We ran r2SCAN on a (100)-oriented molybdenum(VI) oxide surface (space group P2<sub>1</sub>3) (on: anion) and found that its adsorption energy of atomic hydrogen on a surface anion is -0.57 eV.